crystal & symmetry & case & functional & remark & result \\
\hline
SnCdRh₂(110) surface & Fm3̄m & film thickness 4.5 Å & GGA-PBEsol & - & average nearest-neighbor distance 2.711 angstrom; slab thickness d between the centres of the outermost atoms 2.834 angstrom; minimum nearest-neighbour distance 2.686 angstrom \\
CrMoO₅S & Pm & free-standing 2D crystal, 2 ML & r²SCAN+rVV10 & doubtful & cleaving energy 0.3 J/m^2 \\